Computed values

crystal, space group, case, theory, remark, result
gaseous ZnI2, -, name: zinc diiodide, binary-encounter-Bethe (BEB) theory on G0W0 levels//ωB97X-D3(BJ), not checked against measurements, electron energy at the ionization cross section maximum 58 eV
cubic GaSb, F-43m, "struck Sb lattice atom, coordination 4 Ga, 144-atom box, 0 K, recoil angle ≈3° to [-1-1-1] and 3° to a PKA-to-neighbor bond vector, impact parameter b = 0.1 Å for Ga 2.6 Å ahead", r²SCAN molecular dynamics, -, max. KE of any other atom (E_PKA = 6.91 eV) 4.3 eV; max. KE of any other atom (E_PKA = 7.57 eV) 4.8 eV; max. KE of any other atom (E_PKA = 8.29 eV) 5.3 eV
wurtzite AlN with Ca on 4.17% of the cation sites and Sn on 4.17% of the cation sites, -, "stress-free, one quasi-random Al44Ca2Sn2N48 cell, uniform polarization reversal through the layered hexagonal structure", r²SCAN+rVV10, -, mean distance moved by the anions relative to the cations 1.183 Å; path-averaged Z* per anion -2.98 e
N on O's site near the interface of amorphous Al2O3 on amorphous InGaZn4O7, -, 6.4 Å into the amorphous InGaZn4O7 from interface 1, TASK, one site in one model; the glass itself may hold the carrier; a nearby site is lower; a lower state of another sort isn't counted; includes a wider rearrangement of the stack; the same calculation in HSE06 missed its lab check, (+5/+3) charge transition level above the VBM of amorphous InGaZn4O7 0.20 eV; (+5/+2) charge transition level above the VBM of amorphous InGaZn4O7 0.35 eV
monoclinic ZrO2, P2_1/c, "Y_Zr–Ta_Zr, charge -1, spin 1/2, about C1 symmetry, nucleus: Zr with 7 O at 2.05 to 2.28 Å, 3.43 Å from the atom with the most spin", HSE, hardly checked against measurements for such a metal; the isotropic part lacks core polarization, anisotropic component (A∥ − A_iso)/2 of the ⁹¹Zr hyperfine tensor 0.57 MHz
amorphous gallium-zinc oxide (5:1 Ga:Zn), -, "O atom (bonded to 3 Ga; 3.39 Å from the defect) at interstitial H (charge -1; as a hydroxyl; nearest metals Zn at 2.5 Å, Ga at 2.5 Å, Ga at 2.5 Å, Ga at 2.6 Å and Ga at 2.8 Å)", HSE06 on r²SCAN geometries, such values missed their lab check; a learned potential made the glass; metals trap two of the electrons; includes a lasting rearrangement of the glass, ¹⁷O quadrupolar coupling constant C_Q 6.00 MHz
Bi3SbTe6, R-3m, "F on Te's site, an ordered alloy, on the 3a site with 6 Bi neighbours at a mean 3.26 Å, in the growth that favours it most, with chemical potentials relative to the elements of -3.45 eV for F and -0.22 eV for Te", r²SCAN+rVV10 with HSE06 band edges, not checked against measurements, defect formation energy at the valence band maximum (q = +1) 0.93 eV; defect formation energy at the valence band maximum (q = 0) 1.57 eV; defect formation energy at the valence band maximum (q = -1) 2.02 eV; defect formation energy at mid-gap 1.27 eV
HfO2, -, "struck Hf lattice atom, monoclinic baddeleyite, a < b < c, β = 99°, 7-fold coordinated by O, 192-atom cell at 0 K, recoil about 3° off one bond axis, directed away from that neighbour, 16° from the nearest bond direction, 68° from c, path passing 0.6 Å from the O atom 2.1 Å ahead", r²SCAN molecular dynamics, this method missed its lab check in oxides; from the kinematics of one head-on collision with a free atom, threshold H ion energy for any lasting displacement damage 2640 eV; threshold He ion energy for any lasting displacement damage 688 eV; threshold B ion energy for any lasting displacement damage 274 eV; threshold F ion energy for any lasting displacement damage 170 eV; threshold Ar ion energy for any lasting displacement damage 98.7 eV; threshold As ion energy for any lasting displacement damage 70.8 eV
reaction Al(N(CH3)2)(acac)* → Al(N(CH3)2)* + acac* on Al-terminated NiAl(100), -, acac: acetylacetonate, rev-vdW-DF2, this method missed its lab check, reaction barrier measured from the adsorbed reactant 0.99 eV
monoclinic Al7BN8, Cm, "Si_N, ordered alloy, 2a site coordinated by 1 B and 3 Al at an average distance of 1.83 Å", G0W0@r²SCAN + r²SCAN relaxation energies, the host's gap may be too narrow; not converged with the cell's size; not checked against measurements, E(0/-) - E_VBM 3.47 eV
"rhodium deposition on Rh(211) by thermal ALD cycles of an (EtCp)Rh(chd) dose, exposure to O2 and a final H2 step", -, "doses: 10 Pa for 2 s then 100 Pa for 10 s then 100 Pa for 10 s, with 5 s purges, chd: 1,3-cyclohexadiene", a mean-field microkinetic model on rev-vdW-DF2 (worse than guessing on published processes), "this model missed its lab check; every site acts as a step edge in the model; the precursor already loosens a ligand as it lands; the model has no sink for the precursor's carbon, so any that stays limits growth; saturation is unsure, as dense layers rebuild the surface; the precursor may go on decomposing, so the real window may end far lower; the film may be impure; near this end, the cycles swing, perhaps falsely, and their mean is taken", "T_low of the atomic layer deposition window, scanned from 50 to 400 °C 150 °C"
GaAl7N8, Cm, "Gd on Ga's site, an ordered alloy", DD-RSH-CAM, -, emission linewidth at 300 K for electron capture by the +1 charge state 0.61 eV
magnesium on the Al sublattice at the Σ3 (111)[1-10] symmetric tilt grain boundary in RuAl with the CsCl structure, -, solute coverage of 6.49 nm⁻², r²SCAN, -, closest Mg-Ru approach 2.70 Å; closest Mg-Al approach 3.14 Å; Bader partial charge on the Mg solute 1.59 e; change in grain boundary normal expansion with respect to the clean boundary 0.09 Å
"Si(100)-(2×1):OH,H (one OH and one H per dimer, same-side OH ordering along the row)", -, "one impact of a neutral 25 eV Ar atom, incident along the normal, aimed at a point 0.1 Å from the highest Si atom, on a line that passes 0.97 Å from H 2.0 Å above the top and 0.73 Å from O 1.5 Å above the top, slab at 0 K, at the moment of the greatest force on the projectile", RPBE on r²SCAN geometries, "not checked against measurements; one trajectory, not a mean", "relative potential energy (reference: substrate at rest, projectile far from the surface) 7.41 eV"
Mo3Si, Pm-3n, "Ni migration by the vacancy mechanism, on Mo's site, paired with a vacancy of Mo, rich limits set by the pure elements or spontaneous vacancies, ignoring other compounds", RPBE on r²SCAN geometries, the same calculation in r2SCAN missed its lab check; an upper bound; diffusion in real samples may be far faster, activation energy for diffusion including vacancy formation in the molybdenum-rich limit 3.59 eV; activation energy for diffusion including vacancy formation in the silicon-rich limit 3.19 eV
gaseous SnF4(C2H4), -, name: (ethylene)tetrafluorotin, ωB97M-V//ωB97X-D3(BJ), -, ΔE for relaxation of the anion from the neutral geometry to a weakly bound fragment complex -1.25 eV
wurtzite GaN, P63mc, "Li on Ga's site next to S on N's site, net spin 1 μB at charge 0 and 0 μB at charge -1", HISS, such values missed their lab check, emission linewidth at 0 K for electron capture by the 0 charge state 0.48 eV
hydroxylated alpha-Al2O3 (0001) carrying 15.3 × 10¹⁴ bridging OH/cm², -, "band of the Al-O stretch of OH bonded to two Al (one mode per cell) at the reacting site after the step O-H* + SiMe2(NMe2)2 → O-SiMe2(NMe2)* + HNMe2, A_cell = 1.4 nm²", GGA-PBEsol, "not checked against measurements; the product may have lower forms; less sure, as it couples to atoms that were held; rough, from few k-points", sum of the two in-plane components of the infrared intensity per cell 70 km/mol
4H-SiC, -, "vanadium at the Si position complexed with B at the Si position, lowest-energy configuration for each charge state", r²SCAN, the pair may not be bound; not checked against measurements, "relaxation volume in charge state -2 with the Fermi level at the valence band maximum -0.1 Å^3; relaxation volume in charge state -2 with the Fermi level at the conduction band minimum -0.9 Å^3; biaxial strain coefficient of the formation energy ((001) plane, tensile strain positive) in charge state -2, Fermi energy at the valence-band maximum 38 meV/%; strain derivative of the defect formation energy for uniaxial stress along [100] (tensile strain positive), charge state -2, E_F at the VBM, minimum over defect orientations 15 meV/%; formation energy change per unit tensile strain under [100] uniaxial stress, highest value over orientations, q = -2, E_F at the valence band maximum 16 meV/%"
"SiH3Cl(ads) → SiH2Cl(ads) + H(ads) on Si-terminated TaSi2(10-12), N(CH3)2-precovered at 3.9 nm⁻²", -, lateral cell area: 1.53 nm², harmonic transition-state theory on r²SCAN+rVV10//rev-vdW-DF2, "the same calculation in rev-vdW-DF2 missed its lab check on clean surfaces' barriers; the surface itself rearranges; the layer rearranges into a higher form than its reference, and a lower one may exist; the saddle has no imaginary mode on a rigid slab", "common logarithm of the rate constant of the back reaction in s⁻¹ per site, at 300 °C and unit coverages 6.5"
interstitial P in the subsurface of Si/Ti-terminated Ti5Si3(0001), -, "2.1 P/nm², most stable site at a depth of 2.15–4.3 Å", rev-vdW-DF2, -, maximum relaxation distance of any host atom 0.19 Å; energy penalty for host lattice deformation 0.37 eV
interstitial carbon in an amorphous HfO2 stack between TiN(001) electrodes, -, "electrode outer plane, interface 1, 8.6×10¹³/cm²", HSE, one site in one model; only its sign was checked against measurements, "change in n-type Schottky barrier height, ΔSBH_n (positive with rising EWF) 0.17 eV"
Zr(NEtMe)4 adsorbed on bare wurtzite ZnO(10-10), -, "non-dissociative adsorption, θ = 0.54 nm⁻²", RPBE-D3//r²SCAN+rVV10, not checked against measurements, "energy of adsorption, negative when adsorption is favorable -3.85 eV"
hexagonal Ru, P6_3/mmc, "interstitial-substitutional O-S pair (S on the Ru site), 96-atom host supercell", r²SCAN, -, pair separation r(O–S) for the most stable structure identified 2.07 Å